Computed values

Crystal, Space group, Case, Theory, Electron affinity [eV], experiment
PbSnI4, P2/m, "sheet, 2 layers", PBEsol+D3, 3.90, -
SiC, P-6m2, "(11-20) surface, 7.7 Å film", GGA-PBE, 4.34, "SiC (4H, P63mc): electron affinity 3.6 eV (300 K)"
α-PbO2-type GeO2, Pbcn, "(100) surface, 4.3 Å film", GGA-PBEsol, 6.14, -
BAs, Fmm2, "sheet, 1 layer", GGA-PBE, 4.17, -
(010) orthorhombic CaH2 surface, -, slab thickness = 7.1 Å, SCAN, 1.03, -
Si3N4, -, "film with its surfaces parallel to the (0001) planes, approximately 7 Å thick, with Sb on the outermost N sites", GGA-PBEsol, 3.74, -
(11-20) PbSnSeTe surface, "R3m, No. 160", slab thickness = 8.8 Å, GGA-PBEsol, 3.90, -
ZnSe, -, "(110) film, about 12 Å thick", HSE06@PBE, 3.60, -
(11-20) CdZn2Te3 surface, "P3m1, No. 156", slab thickness = 4.5 Å, GGA-PBE, 3.28, -
Ga2NAs, -, "film with its surfaces parallel to the (11-20) planes, film thickness ~7 Å, plane indexed on the ordered lattice", r²SCAN+rVV10, 4.34, -
(100) PbGeSSe surface, "Pmn21, No. 31", slab thickness = 6.1 Å, GGA-PBEsol, 4.05, -
(100) Li3AgCl3Br surface, "I4mm, No. 107", slab thickness = 5.2 Å, GGA-PBE, 3.12, -